DFT results

InGaAlP3 (Imm2), neutral P vacancy (next to 2 Al and 2 Ga), 30-atom cell, from the pure elements | r2SCAN (remark: doubtful: it includes the strain energy of another functional's geometry) | E_form: 4.35 eV
LaPd₂Ga₃ (P6/mmm, no. 191) | r2SCAN | density of states within about 0.4 eV of the Fermi energy: 0.401 states/eV per atom
In2CN (R-3m) | r2SCAN | density of states within about 0.2 eV of the Fermi energy: 0.423 states/eV per atom | average band velocity magnitude at E_F: 5.012 10⁵ m/s
InAl₅N₆ (Pm, no. 6) | HSE06@PBE | computed energy band gap: 3.39 eV
WMoTe₄ (P3̄m1, no. 164) | HSE06 (remark: doubtful: the step to a band edge, which was taken from another method's bands, may not hold here) | computed maximum gap around the Fermi energy: 1.164 eV | computed HOMO-LUMO energy gap ΔE_HL: 1.164 eV
L12 Pd₃Pt, neutral palladium-on-platinum antisite defect, calculated in a cell of 32 atoms | rSCAN | density of states within about 0.4 eV of the Fermi energy: 1.487 states/eV per atom
CdZnS₂ (P3m1, no. 156), (112̄0) surface plane, 7.9 Å thick film | PBEsol | IP: 6.14 eV
InGaO2, sheet | HSE06 | computed maximum gap around the Fermi energy: 1.658 eV | computed HOMO-LUMO energy gap ΔE_HL: 1.658 eV